Relaxed structures from a DFT study of Cu on Al's site in Al2O3 (R-3c)

They can include metastable forms and reference structures, such as a clean host or a free molecule. Learned potentials proposed many of the starting structures, and made any amorphous part.

A periodic cell (Al75CuO114, charge -2), relaxed in HSE06:
190
Lattice="4.7596 10.9917 -4.3321 7.1393 -9.6178 -4.3321 -11.8989 -1.374 -4.3321" pbc="T T T"
O -1.547 0.336 -11.878
Al 0.012 0.005 -11.082
Al 0.013 -2.792 -10.606
Al -2.348 1.407 -10.606
Al 2.383 1.376 -10.593
O -3.116 -2.866 -9.757
O -0.72 -1.265 -9.757
O 4.019 -1.266 -9.754
O -3.304 0.009 -9.757
O 6.195 0 -9.76
O -3.108 -5.39 -9.748
O -0.911 -4.148 -9.703
O 1.658 -2.869 -9.742
O 1.462 0.003 -9.748
O -0.712 1.285 -9.704
O 4.023 1.262 -9.747
O -3.104 2.87 -9.742
O 1.655 2.865 -9.746
O -0.916 4.14 -9.732
O -3.109 5.392 -9.745
Al -4.759 -5.491 -8.906
Al 0.006 -5.507 -8.894
Al -2.38 -1.374 -8.937
Al 2.376 -1.376 -8.906
Al 7.219 -1.333 -8.919
Al -4.756 2.745 -8.906
Al 4.759 2.743 -8.904
Al 0.007 2.759 -8.894
Al -2.374 6.877 -8.899
Al -4.785 -8.246 -8.418
Al -2.371 -4.123 -8.433
Al 2.376 -4.128 -8.424
Al -4.765 -0.008 -8.433
Al -0.004 0.008 -8.433
Al 4.774 -0.021 -8.418
Al -2.372 4.122 -8.425
Al 2.382 4.125 -8.427
Al -4.77 8.234 -8.429
Cu 9.519 0 -7.899
O -3.81 -9.598 -7.577
O -6.415 -8.266 -7.577
O -1.643 -8.349 -7.58
O -4.032 -6.753 -7.583
O 0.725 -6.759 -7.581
O -6.216 -5.475 -7.577
O -1.459 -5.503 -7.573
O 3.301 -5.496 -7.579
O -4.027 -4.231 -7.586
O 0.732 -4.24 -7.574
O 5.483 -4.247 -7.58
O -6.418 -2.636 -7.574
O -1.65 -2.635 -7.589
O 3.089 -2.646 -7.577
O 7.866 -2.645 -7.582
O -3.837 -1.375 -7.589
O 0.918 -1.372 -7.586
O 5.606 -1.423 -7.577
O -6.416 -0.107 -7.573
O -1.652 -0.112 -7.589
O 3.105 -0.116 -7.582
O -4.031 1.481 -7.586
O 0.736 1.488 -7.573
O 5.458 1.499 -7.577
O -6.212 2.746 -7.583
O -1.454 2.754 -7.574
O 3.292 2.752 -7.581
O 8.055 2.754 -7.582
O -4.013 3.998 -7.577
O 0.731 4.008 -7.581
O 5.489 4.014 -7.585
O -6.331 5.566 -7.577
O -1.651 5.607 -7.579
O 3.113 5.596 -7.588
O 0.912 6.832 -7.634
O -3.823 6.872 -7.58
O -6.402 8.134 -7.582
O -1.646 8.132 -7.584
O -4.028 9.727 -7.585
O 7.622 -0.134 -7.546
Al -2.383 -6.87 -6.74
Al 2.383 -6.875 -6.739
Al -7.146 -6.842 -6.74
Al -0.002 -2.75 -6.739
Al 4.738 -2.768 -6.74
Al 9.518 -2.761 -6.75
Al -4.76 -2.745 -6.739
Al -7.138 1.376 -6.74
Al -2.377 1.373 -6.739
Al 2.381 1.372 -6.74
Al 7.129 1.382 -6.75
Al -4.732 5.487 -6.74
Al 0.003 5.501 -6.739
Al 4.76 5.497 -6.735
Al -2.379 9.617 -6.735
Al 2.378 -9.618 -6.277
Al -4.756 -5.489 -6.258
Al -0.001 -5.499 -6.254
Al -7.141 -1.372 -6.254
Al -2.38 -1.374 -6.271
Al 2.372 -1.374 -6.258
Al 7.094 -1.363 -6.274
Al -9.519 2.743 -6.261
Al -4.756 2.741 -6.258
Al 0.003 2.748 -6.254
Al 4.755 2.75 -6.261
Al 2.38 6.869 -6.277
Al 4.757 -5.509 -6.249
Al -2.367 6.875 -6.249
Al 7.129 6.878 -6.249
O 3.995 -9.643 -5.538
O 1.594 8.281 -5.538
O 1.637 -8.126 -5.427
O 6.422 -8.113 -5.428
O -0.921 -6.873 -5.414
O 3.834 -6.871 -5.414
O -3.102 -5.609 -5.424
O 1.649 -5.606 -5.415
O 6.413 -5.595 -5.422
O -5.491 -4.005 -5.423
O -0.73 -4.014 -5.424
O 4.024 -4.015 -5.413
O 1.454 -2.753 -5.423
O -8.059 -2.747 -5.415
O -3.304 -2.747 -5.433
O 6.205 -2.75 -5.41
O -10.236 -1.476 -5.427
O -5.491 -1.484 -5.424
O -0.728 -1.488 -5.433
O 4.012 -1.49 -5.4
O -7.871 0.112 -5.414
O -3.107 0.113 -5.433
O 1.649 0.118 -5.424
O 6.382 0.115 -5.371
O -10.437 1.381 -5.415
O -5.686 1.369 -5.424
O -0.919 1.375 -5.424
O 3.831 1.375 -5.414
O -7.866 2.63 -5.414
O -3.103 2.635 -5.423
O 1.653 2.638 -5.414
O 6.405 2.639 -5.416
O -5.476 4.219 -5.4
O -0.729 4.231 -5.415
O 4.035 4.226 -5.415
O -3.295 5.492 -5.413
O 1.46 5.48 -5.427
O 6.226 5.487 -5.422
O 4.041 6.739 -5.428
O -0.726 6.756 -5.414
O 6.411 8.359 -5.414
Al 4.755 -8.333 -4.587
Al -2.379 -4.112 -4.573
Al 2.37 -4.121 -4.567
Al -9.524 0.003 -4.572
Al -4.752 -0.006 -4.574
Al -0.009 -0.004 -4.573
Al 4.747 0 -4.562
Al -2.376 4.113 -4.567
Al 2.384 4.124 -4.572
Al 4.684 8.292 -4.587
Al 2.393 -6.874 -4.097
Al -4.743 -2.74 -4.082
Al -0.016 -2.738 -4.082
Al 4.756 -2.742 -4.092
Al -7.137 1.37 -4.095
Al -2.381 1.355 -4.082
Al 2.375 1.374 -4.095
Al -0.003 5.51 -4.097
Al 4.771 5.519 -4.086
O 0.92 -4.117 -3.252
O -1.657 -2.872 -3.273
O -4.039 -1.251 -3.273
O 0.766 -1.252 -3.302
O -6.229 0.001 -3.256
O -1.444 0.002 -3.273
O -4.058 1.29 -3.302
O 0.736 1.272 -3.256
O -1.654 2.855 -3.252
O 0.919 4.121 -3.253
O 3.099 -5.373 -3.248
O 3.109 -2.859 -3.247
O 3.303 0.003 -3.249
O 3.11 2.849 -3.248
O 3.112 5.351 -3.245
O 3.444 8.042 -3.214
Al 2.373 -1.374 -2.407
Al -0.001 2.748 -2.403
Al -2.38 -1.374 -2.239
Al 0.001 0.001 -1.945
O -0.83 -1.387 -1.206

A periodic cell (Al75CuO114, charge +1, net moment 1 μB), relaxed in HSE06:
190
Lattice="4.7596 10.9917 -4.3321 7.1393 -9.6178 -4.3321 -11.8989 -1.374 -4.3321" pbc="T T T"
Al 0.004 0.001 -11.089
Al 0.01 -2.75 -10.599
Al -2.375 1.385 -10.6
Al 2.384 1.375 -10.593
O -0.717 -1.263 -9.76
O -3.308 0.009 -9.756
O 1.465 -0.004 -9.752
O -0.723 1.262 -9.755
O -3.114 -5.381 -9.747
O -0.929 -4.103 -9.723
O -3.107 -2.853 -9.74
O 1.654 -2.862 -9.748
O 4.034 -1.265 -9.745
O 6.219 -0.001 -9.747
O 4.034 1.261 -9.747
O -3.108 2.861 -9.749
O 1.653 2.856 -9.748
O -0.924 4.118 -9.749
O -3.111 5.382 -9.748
Al -2.365 -1.351 -8.971
Al -4.773 -5.501 -8.906
Al 0 -5.495 -8.9
Al 2.389 -1.38 -8.908
Al 7.138 -1.375 -8.905
Al 4.761 2.748 -8.907
Al -4.758 2.762 -8.908
Al 0.002 2.751 -8.908
Al -2.389 6.866 -8.901
Al -4.759 -8.244 -8.424
Al -2.409 -4.151 -8.439
Al 2.383 -4.124 -8.426
Al -4.776 0.042 -8.441
Al 0.039 0.007 -8.448
Al 4.761 0.001 -8.423
Al 9.519 0 -8.429
Al -2.378 4.126 -8.427
Al 2.381 4.115 -8.422
Al -4.758 8.243 -8.426
O -1.654 -0.061 -7.66
O -3.835 -9.618 -7.586
O -6.411 -8.355 -7.585
O -1.651 -8.355 -7.581
O -4.032 -6.757 -7.582
O 0.727 -6.756 -7.581
O -6.219 -5.496 -7.583
O -1.462 -5.487 -7.577
O 3.303 -5.5 -7.587
O -4.036 -4.234 -7.581
O 0.729 -4.231 -7.579
O 5.487 -4.233 -7.58
O -6.407 -2.637 -7.577
O -1.636 -2.608 -7.584
O 3.106 -2.636 -7.578
O 7.868 -2.633 -7.578
O -3.821 -1.393 -7.577
O 0.922 -1.373 -7.584
O 5.683 -1.369 -7.574
O 10.442 -1.373 -7.581
O -6.404 -0.111 -7.578
O 3.109 -0.112 -7.58
O 7.87 -0.111 -7.579
O -4.028 1.487 -7.584
O 0.733 1.487 -7.583
O 5.492 1.483 -7.577
O 10.247 1.486 -7.585
O -6.215 2.746 -7.58
O 3.306 2.746 -7.58
O -1.453 2.755 -7.585
O 8.063 2.751 -7.588
O -4.029 4.007 -7.579
O 0.73 4.008 -7.579
O 5.49 4.008 -7.582
O -6.413 5.607 -7.577
O -1.653 5.607 -7.579
O 3.11 5.606 -7.581
O -3.839 6.868 -7.582
O 0.922 6.863 -7.57
O -6.41 8.131 -7.589
O -1.655 8.13 -7.577
O -4.031 9.73 -7.583
Al -2.373 1.399 -6.753
Al 7.144 1.379 -6.753
Al -7.142 -6.868 -6.742
Al -2.381 -6.873 -6.736
Al 2.38 -6.871 -6.743
Al -4.782 -2.782 -6.707
Al 0.035 -2.753 -6.727
Al 4.76 -2.748 -6.739
Al 9.518 -2.745 -6.749
Al -7.141 1.375 -6.736
Al 2.383 1.377 -6.739
Al -4.758 5.494 -6.74
Al -0.003 5.491 -6.734
Al 4.759 5.489 -6.734
Al -2.384 9.616 -6.736
Al 2.379 -9.621 -6.253
Al -4.76 -5.51 -6.255
Al -0.001 -5.498 -6.253
Al 4.758 -5.493 -6.257
Al -7.144 -1.375 -6.254
Cu -2.381 -1.376 -6.326
Al 2.389 -1.362 -6.259
Al 7.136 -1.376 -6.259
Al -9.519 2.748 -6.257
Al -4.768 2.747 -6.258
Al 4.759 2.748 -6.259
Al 0.007 2.752 -6.26
Al -2.379 6.867 -6.255
Al 7.14 6.869 -6.256
Al 2.375 6.866 -6.25
O -3.119 0.109 -5.455
O 4.031 -9.73 -5.422
O 1.653 -8.131 -5.421
O 6.409 -8.132 -5.419
O -0.922 -6.869 -5.415
O 3.835 -6.871 -5.423
O -3.109 -5.617 -5.413
O 1.65 -5.603 -5.417
O 6.408 -5.609 -5.416
O -5.498 -4.025 -5.41
O -0.729 -3.998 -5.417
O 4.026 -4.007 -5.417
O -3.344 -2.816 -5.41
O -8.064 -2.75 -5.416
O 1.442 -2.73 -5.409
O 6.215 -2.747 -5.414
O -10.249 -1.487 -5.422
O -5.489 -1.496 -5.417
O -0.728 -1.466 -5.448
O 4.033 -1.483 -5.413
O -7.867 0.113 -5.415
O 1.649 0.114 -5.415
O 6.43 0.111 -5.389
O -10.442 1.375 -5.416
O -5.68 1.368 -5.414
O -0.929 1.372 -5.425
O 3.842 1.372 -5.413
O -7.868 2.64 -5.412
O -3.111 2.614 -5.415
O 1.653 2.635 -5.414
O 6.412 2.642 -5.417
O -5.491 4.233 -5.414
O -0.73 4.23 -5.414
O 4.031 4.234 -5.413
O -3.303 5.491 -5.415
O 1.457 5.493 -5.409
O 6.215 5.499 -5.413
O -0.729 6.756 -5.411
O 4.029 6.758 -5.416
O 1.65 8.357 -5.417
O 6.407 8.356 -5.422
O 3.835 9.617 -5.422
Al 4.758 -8.242 -4.579
Al -2.376 -4.143 -4.562
Al 2.382 -4.123 -4.57
Al -9.52 0 -4.575
Al -4.786 -0.017 -4.561
Al 0.005 0.03 -4.562
Al 4.76 -0.001 -4.567
Al -2.378 4.124 -4.572
Al 2.38 4.122 -4.571
Al 4.759 8.244 -4.578
Al 2.379 -6.867 -4.095
Al -4.768 -2.76 -4.068
Al -0.003 -2.773 -4.062
Al 4.757 -2.748 -4.092
Al -7.144 1.376 -4.089
Al -2.363 1.39 -4.072
Al 2.386 1.378 -4.09
Al 0 5.496 -4.089
Al 4.759 5.495 -4.089
O 3.108 -5.383 -3.251
O -1.656 -2.859 -3.258
O 3.103 -2.859 -3.254
O -4.03 -1.265 -3.26
O 0.716 -1.264 -3.263
O -1.46 0 -3.263
O -4.024 1.252 -3.265
O 0.728 1.264 -3.251
O 0.923 -4.13 -3.247
O -6.218 -0.002 -3.249
O 3.304 0 -3.249
O -1.646 2.865 -3.249
O 3.11 2.862 -3.248
O 0.925 4.124 -3.247
O 3.112 5.387 -3.242
Al -2.382 -1.375 -2.41
Al 2.378 -1.374 -2.41
Al 0.005 2.753 -2.403
Al -0.002 0.001 -1.921

A periodic cell (Al75CuO114, charge +1, net moment 1 μB), relaxed in HSE06:
190
Lattice="4.7596 10.9917 -4.3321 7.1393 -9.6178 -4.3321 -11.8989 -1.374 -4.3321" pbc="T T T"
Al 0.004 0.001 -11.089
Al 0.01 -2.75 -10.599
Al -2.375 1.385 -10.6
Al 2.384 1.375 -10.592
O -0.717 -1.263 -9.76
O -3.308 0.008 -9.756
O 1.465 -0.004 -9.752
O -0.723 1.262 -9.754
O -3.113 -5.381 -9.747
O -0.928 -4.104 -9.723
O -3.107 -2.854 -9.74
O 1.654 -2.862 -9.747
O 4.035 -1.265 -9.745
O 6.219 -0.001 -9.747
O 4.034 1.261 -9.746
O -3.108 2.861 -9.749
O 1.653 2.856 -9.747
O -0.924 4.118 -9.748
O -3.111 5.382 -9.747
Al -2.365 -1.351 -8.971
Al -4.772 -5.502 -8.906
Al 0.001 -5.496 -8.9
Al 2.389 -1.38 -8.908
Al 7.139 -1.375 -8.905
Al 4.761 2.748 -8.906
Al -4.758 2.762 -8.908
Al 0.003 2.751 -8.908
Al -2.389 6.866 -8.9
Al -4.759 -8.244 -8.423
Al -2.408 -4.151 -8.439
Al 2.383 -4.124 -8.426
Al -4.776 0.042 -8.441
Al 0.04 0.007 -8.447
Al 4.761 0.001 -8.422
Al 9.519 0 -8.429
Al -2.378 4.126 -8.427
Al 2.381 4.115 -8.421
Al -4.758 8.243 -8.426
O -1.653 -0.061 -7.66
O -3.835 -9.618 -7.586
O -6.411 -8.355 -7.584
O -1.651 -8.355 -7.581
O -4.031 -6.758 -7.581
O 0.727 -6.756 -7.581
O -6.219 -5.496 -7.582
O -1.462 -5.488 -7.577
O 3.304 -5.5 -7.586
O -4.035 -4.234 -7.581
O 0.729 -4.231 -7.578
O 5.487 -4.234 -7.58
O -6.407 -2.637 -7.577
O -1.635 -2.608 -7.584
O 3.106 -2.636 -7.577
O 7.868 -2.633 -7.578
O -3.821 -1.394 -7.576
O 0.922 -1.373 -7.584
O 5.684 -1.369 -7.574
O 10.442 -1.373 -7.581
O -6.404 -0.111 -7.578
O 3.109 -0.112 -7.58
O 7.87 -0.112 -7.578
O -4.028 1.487 -7.584
O 0.734 1.487 -7.583
O 5.492 1.483 -7.577
O 10.247 1.486 -7.585
O -6.215 2.746 -7.579
O 3.306 2.746 -7.58
O -1.453 2.755 -7.585
O 8.064 2.751 -7.587
O -4.029 4.007 -7.578
O 0.731 4.008 -7.579
O 5.49 4.008 -7.582
O -6.413 5.606 -7.577
O -1.653 5.607 -7.578
O 3.11 5.606 -7.581
O -3.839 6.868 -7.582
O 0.922 6.863 -7.57
O -6.409 8.13 -7.588
O -1.655 8.13 -7.577
O -4.031 9.73 -7.583
Al -2.373 1.399 -6.753
Al 7.144 1.379 -6.753
Al -7.142 -6.868 -6.741
Al -2.38 -6.873 -6.736
Al 2.38 -6.871 -6.743
Al -4.782 -2.783 -6.706
Al 0.035 -2.753 -6.727
Al 4.76 -2.748 -6.739
Al 9.518 -2.745 -6.749
Al -7.141 1.375 -6.736
Al 2.384 1.377 -6.738
Al -4.757 5.494 -6.74
Al -0.003 5.491 -6.734
Al 4.759 5.489 -6.733
Al -2.383 9.616 -6.735
Al 2.379 -9.621 -6.252
Al -4.76 -5.51 -6.255
Al -0.001 -5.498 -6.253
Al 4.758 -5.493 -6.257
Al -7.144 -1.375 -6.253
Cu -2.381 -1.376 -6.326
Al 2.389 -1.362 -6.258
Al 7.137 -1.376 -6.259
Al -9.518 2.748 -6.257
Al -4.768 2.747 -6.257
Al 4.759 2.748 -6.258
Al 0.007 2.752 -6.26
Al -2.378 6.866 -6.255
Al 7.14 6.869 -6.256
Al 2.376 6.866 -6.249
O -3.119 0.109 -5.454
O 4.032 -9.73 -5.421
O 1.653 -8.131 -5.421
O 6.409 -8.132 -5.419
O -0.921 -6.869 -5.414
O 3.836 -6.871 -5.423
O -3.109 -5.617 -5.412
O 1.651 -5.603 -5.416
O 6.408 -5.609 -5.415
O -5.497 -4.026 -5.41
O -0.729 -3.998 -5.416
O 4.026 -4.007 -5.417
O -8.064 -2.75 -5.415
O -3.343 -2.816 -5.41
O 1.442 -2.73 -5.409
O 6.216 -2.748 -5.414
O -10.249 -1.487 -5.422
O -5.489 -1.496 -5.416
O -0.727 -1.466 -5.448
O 4.034 -1.483 -5.412
O -7.867 0.113 -5.415
O 1.649 0.114 -5.415
O 6.43 0.111 -5.388
O -10.442 1.375 -5.415
O -5.68 1.368 -5.414
O -0.929 1.372 -5.424
O 3.842 1.372 -5.412
O -7.868 2.64 -5.412
O -3.111 2.614 -5.414
O 1.654 2.634 -5.413
O 6.413 2.642 -5.417
O -5.49 4.233 -5.413
O -0.729 4.23 -5.414
O 4.032 4.234 -5.413
O -3.302 5.491 -5.415
O 1.457 5.493 -5.409
O 6.215 5.499 -5.413
O -0.729 6.755 -5.411
O 4.029 6.758 -5.416
O 1.65 8.357 -5.416
O 6.408 8.356 -5.422
O 3.835 9.617 -5.422
Al 4.759 -8.242 -4.579
Al -2.375 -4.143 -4.562
Al 2.382 -4.124 -4.57
Al -9.519 0 -4.575
Al -4.786 -0.017 -4.561
Al 0.006 0.03 -4.562
Al 4.761 -0.001 -4.566
Al -2.377 4.124 -4.571
Al 2.38 4.121 -4.571
Al 4.759 8.244 -4.578
Al 2.379 -6.867 -4.094
Al -4.768 -2.76 -4.068
Al -0.002 -2.773 -4.061
Al 4.757 -2.748 -4.092
Al -7.144 1.376 -4.089
Al -2.363 1.39 -4.072
Al 2.386 1.378 -4.09
Al 0.001 5.496 -4.088
Al 4.759 5.495 -4.089
O 3.108 -5.383 -3.251
O -1.656 -2.859 -3.257
O 3.104 -2.859 -3.253
O -4.03 -1.265 -3.259
O 0.716 -1.264 -3.263
O -1.46 0 -3.262
O -4.024 1.252 -3.265
O 0.728 1.264 -3.251
O 0.923 -4.13 -3.246
O -6.217 -0.002 -3.249
O 3.304 0 -3.248
O -1.645 2.865 -3.249
O 3.11 2.862 -3.247
O 0.925 4.124 -3.246
O 3.112 5.387 -3.241
Al -2.382 -1.375 -2.41
Al 2.378 -1.374 -2.409
Al 0.005 2.753 -2.402
Al -0.002 0.001 -1.92

A periodic cell (Al75CuO114, net moment 2 μB), relaxed in HSE06:
190
Lattice="4.7596 10.9917 -4.3321 7.1393 -9.6178 -4.3321 -11.8989 -1.374 -4.3321" pbc="T T T"
Al -0.001 0 -11.071
Al -0.001 -2.748 -10.59
Al -2.379 1.375 -10.59
Al 2.377 1.374 -10.59
O -3.108 -5.385 -9.75
O -3.108 -2.861 -9.751
O -3.302 0 -9.75
O 6.216 -0.001 -9.752
O -0.923 -4.122 -9.748
O 1.649 -2.861 -9.746
O -0.729 -1.262 -9.748
O 4.026 -1.262 -9.74
O 1.455 -0.001 -9.747
O -0.729 1.262 -9.747
O 4.03 1.263 -9.748
O -3.108 2.86 -9.747
O 1.651 2.858 -9.747
O -0.921 4.119 -9.749
O -3.11 5.383 -9.747
Al -4.759 -5.495 -8.911
Al 0 -5.496 -8.905
Al -2.381 -1.374 -8.911
Al 2.377 -1.375 -8.903
Al 7.139 -1.374 -8.912
Al -4.759 2.748 -8.905
Al 0 2.746 -8.904
Al 4.76 2.747 -8.904
Al -2.386 6.872 -8.899
Al -4.76 -8.244 -8.424
Al -2.379 -4.122 -8.426
Al 2.379 -4.122 -8.423
Al -4.76 0.001 -8.426
Al 0 0 -8.425
Al 4.758 -0.002 -8.423
Al 9.518 0.002 -8.423
Al -2.38 4.123 -8.425
Al 2.38 4.119 -8.423
Al -4.762 8.244 -8.423
O -3.839 -9.617 -7.581
O -6.41 -8.355 -7.581
O -1.65 -8.356 -7.582
O -4.028 -6.76 -7.583
O 0.728 -6.757 -7.581
O -6.216 -5.499 -7.585
O -1.457 -5.496 -7.582
O 3.303 -5.493 -7.581
O -4.031 -4.237 -7.589
O 0.728 -4.235 -7.581
O 5.489 -4.233 -7.583
O -6.413 -2.635 -7.589
O -1.649 -2.635 -7.585
O 3.107 -2.637 -7.58
O 7.869 -2.636 -7.584
O -3.834 -1.373 -7.589
O 0.922 -1.375 -7.581
O 5.682 -1.375 -7.584
O 10.441 -1.374 -7.583
O -6.413 -0.111 -7.585
O -1.651 -0.109 -7.583
O 3.107 -0.112 -7.58
O 7.867 -0.112 -7.584
O -4.031 1.486 -7.582
O 0.729 1.483 -7.581
O 5.488 1.484 -7.583
O 10.249 1.487 -7.58
O -6.216 2.747 -7.581
O -1.457 2.748 -7.582
O 3.303 2.746 -7.581
O 8.062 2.749 -7.58
O -4.031 4.009 -7.581
O 0.729 4.003 -7.58
O 5.49 4.008 -7.581
O -6.413 5.607 -7.581
O -1.652 5.608 -7.584
O 3.119 5.599 -7.582
O 0.958 6.817 -7.572
O -3.849 6.864 -7.582
O -6.413 8.132 -7.581
O -1.715 8.127 -7.572
O -4.037 9.732 -7.58
Al -7.14 -6.87 -6.739
Al -2.375 -6.872 -6.739
Al 2.38 -6.865 -6.738
Al -4.759 -2.748 -6.749
Al 0 -2.749 -6.739
Al 4.759 -2.748 -6.741
Al 9.519 -2.749 -6.741
Al -7.138 1.374 -6.739
Al -2.38 1.378 -6.739
Al 2.38 1.373 -6.739
Al 7.14 1.374 -6.741
Al -4.764 5.493 -6.739
Al -0.006 5.486 -6.736
Al 4.764 5.493 -6.739
Al -2.385 9.627 -6.736
Al 2.382 -9.613 -6.252
Al -4.751 -5.511 -6.268
Al 0 -5.496 -6.257
Al 4.76 -5.495 -6.258
Al -7.156 -1.374 -6.268
Al -2.371 -1.36 -6.268
Al 2.379 -1.375 -6.258
Al 7.139 -1.374 -6.263
Al -9.518 2.747 -6.258
Al -4.76 2.748 -6.257
Al 0.002 2.745 -6.258
Al 4.76 2.747 -6.258
Al -2.385 6.869 -6.252
Al 2.383 6.865 -6.252
Al 7.139 6.869 -6.257
O -5.516 -4.024 -5.454
O -3.276 -2.765 -5.454
O -5.486 -1.455 -5.454
O 4.034 -9.726 -5.408
O 1.651 -8.131 -5.414
O 6.412 -8.13 -5.415
O -0.921 -6.872 -5.416
O 3.838 -6.868 -5.414
O -3.107 -5.612 -5.418
O 1.651 -5.608 -5.415
O 6.411 -5.607 -5.416
O -0.728 -4.011 -5.415
O 4.031 -4.01 -5.416
O -8.066 -2.747 -5.418
O 1.457 -2.749 -5.415
O 6.217 -2.748 -5.419
O -10.249 -1.486 -5.415
O -0.727 -1.484 -5.417
O 4.03 -1.487 -5.418
O -7.87 0.112 -5.417
O -3.105 0.115 -5.418
O 1.651 0.111 -5.415
O 6.411 0.112 -5.419
O -10.441 1.374 -5.415
O -5.681 1.375 -5.415
O -0.921 1.374 -5.415
O 3.837 1.373 -5.416
O -7.867 2.635 -5.415
O -3.107 2.637 -5.416
O 1.652 2.634 -5.415
O 6.411 2.635 -5.416
O -5.489 4.233 -5.415
O -0.729 4.232 -5.416
O 4.033 4.232 -5.414
O -3.304 5.495 -5.414
O 1.459 5.49 -5.408
O 6.217 5.495 -5.415
O -0.728 6.757 -5.42
O 4.032 6.757 -5.414
O 1.651 8.356 -5.42
O 6.409 8.355 -5.416
O 3.839 9.618 -5.416
Al 4.761 -8.241 -4.571
Al -2.379 -4.129 -4.567
Al 2.38 -4.122 -4.573
Al -9.52 0 -4.572
Al -4.754 0.004 -4.567
Al 0.001 0 -4.572
Al 4.761 -0.002 -4.579
Al -2.38 4.122 -4.572
Al 2.382 4.119 -4.571
Al 4.759 8.243 -4.572
Al 2.381 -6.87 -4.091
Cu -4.759 -2.748 -4.113
Al -0.001 -2.749 -4.093
Al 4.759 -2.749 -4.094
Al -7.138 1.374 -4.092
Al -2.378 1.375 -4.09
Al 2.38 1.374 -4.092
Al 0.003 5.495 -4.091
Al 4.76 5.494 -4.091
O -1.651 -2.861 -3.252
O 3.109 -2.861 -3.25
O -6.216 0 -3.252
O 3.299 -0.002 -3.251
O 3.108 -5.384 -3.249
O 0.924 -4.122 -3.249
O 0.728 -1.263 -3.25
O -4.003 -1.205 -3.24
O -1.451 0.003 -3.248
O -4.029 1.275 -3.249
O 0.731 1.263 -3.249
O -1.65 2.861 -3.249
O 3.109 2.859 -3.249
O 0.923 4.12 -3.248
O 3.11 5.382 -3.248
Al -2.369 -1.375 -2.404
Al 2.376 -1.377 -2.407
Al 0.001 2.748 -2.407
Al 0.002 0.002 -1.925
